First-principles data

Task: estimate the r2SCAN result for a Ga atom (bonded to 5 O; 2.44 Å from the defect) at interstitial H (charge -1; as a hydroxyl; nearest metals Ga at 2.4 Å, Ga at 2.5 Å, Ga at 2.5 Å, Ga at 2.7 Å and Ga at 2.8 Å) in amorphous indium gallium oxide with an atomic In:Ga ratio of 1:5 (remark: not checked against measurements; a learned potential made the glass; metals trap two of the electrons, and in HSE06 such forms are almost never as stable as charge +1; without the cell's charged background, about 0.2 eV higher per unit of positive charge; with the core hole its sign may differ).
Answer: ΔEB(Ga 1s, initial state) with respect to the pristine-film Ga average -0.12 eV and ΔEB(Ga 1s, initial state) with respect to the same site in the defect-free cell 0.12 eV

Task: estimate the r2SCAN result for a Ga atom (bonded to 4 O; 3.10 Å from the defect) at an O vacancy holding one H (charge -1; as H on metal; the missing O was bonded to 2 In, 1 Ga and 1 Zn; nearest metals In at 1.7 Å, Ga at 2.0 Å, In at 2.4 Å, Zn at 2.7 Å and Zn at 3.4 Å) in amorphous InGaZnO4 of low density (4.75 g/cm³) (remark: not checked against measurements; a learned potential made the glass; it may ionize in a larger cell; metals trap two of the electrons, and in HSE06 such forms are almost never as stable as charge +1; without the cell's charged background, about 0.2 eV higher per unit of positive charge; with the core hole its sign may differ).
Answer: ΔEB(Ga 1s, initial state) with respect to the pristine-film Ga average -0.24 eV and ΔEB(Ga 1s, initial state) with respect to the same site in the defect-free cell 0.15 eV

Q: What does r2SCAN give for a Ga atom (with a share of the trapped electrons; neighbours O at 1.82, 1.90 and 2.01 Å; nearest metal Ga at 2.48 Å; 1.53 Å from the defect) at an O vacancy with one H 2.6 Å away (charge -1; as H on metal; the missing O was bonded to 4 Ga; the metals nearest to the vacant site are Ga at 1.5 Å, Ga at 1.8 Å, Ga at 2.3 Å, Ga at 2.3 Å and Ga at 3.3 Å) in am-Ga₂O₃ (remark: not checked against measurements; a learned potential made the glass; metals trap two of the electrons; without the cell's charged background, about 0.2 eV higher per unit of positive charge; with the core hole its sign may differ)?
A: The ΔEB(Ga 1s, initial state) with respect to the pristine-film Ga average is -0.44 eV and the ΔEB(Ga 1s, initial state) with respect to the same site in the defect-free cell is -0.36 eV.

Task: estimate the r2SCAN result for a Ga atom (bonded to 4 O; 3.91 Å from the defect) at an O vacancy holding one H (charge +1; as H on metal; the missing O was bonded to 3 In; nearest metals In at 2.2 Å, In at 2.5 Å, In at 2.6 Å, In at 2.8 Å and Ga at 3.0 Å) in amorphous indium gallium oxide with an atomic In:Ga ratio of 3:1 (remark: not checked against measurements; a learned potential made the glass; without the cell's charged background, about 0.2 eV higher per unit of positive charge; with the core hole its sign may differ).
Answer: ΔEB(Ga 1s, initial state) with respect to the pristine-film Ga average -0.01 eV and ΔEB(Ga 1s, initial state) with respect to the same site in the defect-free cell 0.03 eV

Task: estimate the r2SCAN result for a Ga atom (with a share of the trapped electrons; neighbours O at 1.84, 1.87 and 1.88 Å; nearest metal In at 2.60 Å; 2.95 Å from the defect) at an O vacancy holding one H (charge -1; as H on metal; the missing O was bonded to 3 In and 1 Zn; nearest metals In at 2.0 Å, Zn at 2.2 Å, In at 2.3 Å, In at 2.3 Å and Ga at 3.0 Å) in amorphous indium gallium zinc oxide with an atomic ratio of In:Ga:Zn = 3:1:1 (remark: not checked against measurements; a learned potential made the glass; it may ionize in a larger cell; metals trap two of the electrons, and in HSE06 such forms are almost never as stable as charge +1; includes a lasting rearrangement of the glass; without the cell's charged background, about 0.2 eV higher per unit of positive charge; with the core hole its sign may differ).
Answer: ΔEB(Ga 1s, initial state) with respect to the pristine-film Ga average -0.18 eV and ΔEB(Ga 1s, initial state) with respect to the same site in the defect-free cell -0.34 eV

Q: What does r2SCAN give for a Ga atom (bonded to 5 O; 3.86 Å from the defect) at interstitial H (charge -1; as H on metal; nearest metals Ga at 1.6 Å, Ga at 2.3 Å, Ga at 2.6 Å, Ga at 3.0 Å and Ga at 3.2 Å) in amorphous Ga-Zn oxide (Ga:Zn = 5:1) (remark: not checked against measurements; a learned potential made the glass; usually not the lowest form at this charge; without the cell's charged background, about 0.2 eV higher per unit of positive charge; with the core hole its sign may differ)?
A: The ΔEB(Ga 1s, initial state) with respect to the pristine-film Ga average is -0.23 eV and the ΔEB(Ga 1s, initial state) with respect to the same site in the defect-free cell is -0.20 eV.

Task: estimate the r2SCAN result for a Ga atom (bonded to 4 O; 3.44 Å from the defect) at interstitial H (charge -1; as H on metal; nearest metals Ga at 1.5 Å, Zn at 2.1 Å, Ga at 2.7 Å, Zn at 2.9 Å and Ga at 3.1 Å) in amorphous gallium zinc oxide with an atomic Ga:Zn ratio of 1:1 (remark: not checked against measurements; a learned potential made the glass; usually not the lowest form at this charge; without the cell's charged background, about 0.2 eV higher per unit of positive charge; with the core hole its sign may differ).
Answer: ΔEB(Ga 1s, initial state) with respect to the pristine-film Ga average -0.56 eV and ΔEB(Ga 1s, initial state) with respect to the same site in the defect-free cell -0.23 eV

Q: What does r2SCAN give for a Ga atom (bonded to 4 O; 2.93 Å from the defect) at interstitial H (charge -1; as a hydroxyl; nearest metals Ga at 2.5 Å, In at 2.6 Å, Ga at 2.8 Å, In at 2.9 Å and Ga at 2.9 Å) in amorphous In-Ga oxide (In:Ga = 1:2) (remark: not checked against measurements; a learned potential made the glass; metals trap two of the electrons, and in HSE06 such forms are almost never as stable as charge +1; includes a lasting rearrangement of the glass; without the cell's charged background, about 0.2 eV higher per unit of positive charge; with the core hole its sign may differ)?
A: The ΔEB(Ga 1s, initial state) with respect to the pristine-film Ga average is 0.31 eV and the ΔEB(Ga 1s, initial state) with respect to the same site in the defect-free cell is 0.43 eV.

Task: estimate the r2SCAN result for a Ga atom (bonded to 4 O; 2.88 Å from the defect) at interstitial H (charge +1; as a hydroxyl; nearest metals Zn at 2.3 Å, Zn at 2.4 Å, Ga at 2.5 Å, Zn at 2.6 Å and Ga at 2.7 Å) in amorphous indium gallium zinc oxide with an atomic ratio of In:Ga:Zn = 1:3:6 (remark: not checked against measurements; a learned potential made the glass; without the cell's charged background, about 0.2 eV higher per unit of positive charge; with the core hole its sign may differ).
Answer: ΔEB(Ga 1s, initial state) with respect to the pristine-film Ga average 0.18 eV and ΔEB(Ga 1s, initial state) with respect to the same site in the defect-free cell 0.10 eV

Task: estimate the r2SCAN result for a Ga atom (bonded to 5 O; 3.60 Å from the defect) at an O vacancy holding one H (charge +1; as H on metal; the missing O was bonded to 3 In and 1 Ga; nearest metals In at 2.2 Å, In at 2.2 Å, In at 2.2 Å, Ga at 2.3 Å and Ga at 4.0 Å) in amorphous indium gallium oxide with an atomic In:Ga ratio of 2:1 (remark: not checked against measurements; a learned potential made the glass; without the cell's charged background, about 0.2 eV higher per unit of positive charge; with the core hole its sign may differ).
Answer: ΔEB(Ga 1s, initial state) with respect to the pristine-film Ga average -0.04 eV and ΔEB(Ga 1s, initial state) with respect to the same site in the defect-free cell 0.14 eV

Task: estimate the r2SCAN result for a Ga atom (bonded to 4 O; 3.61 Å from the defect) at an O vacancy (charge 0; the missing O was bonded to 1 In and 2 Zn; nearest metals Zn at 1.9 Å, Zn at 2.0 Å, Ga at 2.7 Å, In at 2.7 Å and Zn at 3.5 Å) in amorphous In-Ga-Zn oxide (In:Ga:Zn = 1:1:2) (remark: not checked against measurements; a learned potential made the glass; with the core hole its sign may differ).
Answer: ΔEB(Ga 1s, initial state) with respect to the pristine-film Ga average -0.20 eV and ΔEB(Ga 1s, initial state) with respect to the same site in the defect-free cell -0.19 eV

Q: What does r2SCAN give for a Ga atom (bonded to 4 O; 3.48 Å from the defect) at an O vacancy (charge +2; the missing O was bonded to 3 Ga; nearest metals Ga at 2.2 Å, Ga at 2.2 Å, Ga at 2.8 Å, Ga at 2.9 Å and Ga at 3.5 Å) in amorphous In-Ga oxide (In:Ga = 1:1) (remark: not checked against measurements; a learned potential made the glass; without the cell's charged background, about 0.2 eV higher per unit of positive charge; with the core hole its sign may differ)?
A: The ΔEB(Ga 1s, initial state) with respect to the pristine-film Ga average is 0.05 eV and the ΔEB(Ga 1s, initial state) with respect to the same site in the defect-free cell is 0.10 eV.

Q: What does r2SCAN give for a Ga atom (neighbours O at 1.82, 1.83, 1.84 and 1.87 Å; nearest metal Zn at 2.96 Å) in amorphous In-Ga-Zn oxide (In:Ga:Zn = 2:1:3) (defect-free, quenched sample 5) (remark: not checked against measurements; a learned potential made the glass)?
A: The ΔEB(Ga 1s, initial state) with respect to the pristine-film Ga average is -0.03 eV.

Task: estimate the r2SCAN result for a Ga atom (bonded to 5 O; to 4 O without the defect; 3.68 Å from the defect) at interstitial H (charge -1; as H on metal; nearest metals Ga at 1.6 Å, Ga at 2.0 Å, Ga at 2.5 Å, Ga at 3.1 Å and Zn at 3.4 Å) in amorphous gallium zinc oxide with an atomic Ga:Zn ratio of 2:1 (remark: not checked against measurements; a learned potential made the glass; usually not the lowest form at this charge; without the cell's charged background, about 0.2 eV higher per unit of positive charge; with the core hole its sign may differ).
Answer: ΔEB(Ga 1s, initial state) with respect to the pristine-film Ga average 0.05 eV and ΔEB(Ga 1s, initial state) with respect to the same site in the defect-free cell -0.52 eV

Q: What does r2SCAN give for a Ga atom (bonded to 4 O; 2.88 Å from the defect) at interstitial H (charge -1; as a hydroxyl; nearest metals Ga at 2.2 Å, Zn at 2.4 Å, Zn at 2.5 Å, Ga at 2.5 Å and Zn at 2.6 Å) in amorphous indium gallium zinc oxide with an atomic ratio of In:Ga:Zn = 1:2:1 (remark: not checked against measurements; a learned potential made the glass; metals trap two of the electrons, and in HSE06 such forms are almost never as stable as charge +1; includes a lasting rearrangement of the glass; without the cell's charged background, about 0.2 eV higher per unit of positive charge; with the core hole its sign may differ)?
A: The ΔEB(Ga 1s, initial state) with respect to the pristine-film Ga average is 0.10 eV and the ΔEB(Ga 1s, initial state) with respect to the same site in the defect-free cell is 0.06 eV.

Task: estimate the r2SCAN result for a Ga atom (bonded to 4 O; to 5 O without the defect; 2.20 Å from the defect) at an O vacancy holding one H (charge -1; as H on metal; the missing O was bonded to 1 In, 2 Ga and 1 Zn; nearest metals Ga at 1.8 Å, Ga at 2.2 Å, In at 2.5 Å, Ga at 3.0 Å and Zn at 3.2 Å) in amorphous In-Ga-Zn oxide (In:Ga:Zn = 3:2:1) (remark: not checked against measurements; a learned potential made the glass; it may ionize in a larger cell; metals trap two of the electrons, and in HSE06 such forms are almost never as stable as charge +1; includes a lasting rearrangement of the glass; without the cell's charged background, about 0.2 eV higher per unit of positive charge; with the core hole its sign may differ).
Answer: ΔEB(Ga 1s, initial state) with respect to the pristine-film Ga average 0.09 eV and ΔEB(Ga 1s, initial state) with respect to the same site in the defect-free cell -0.02 eV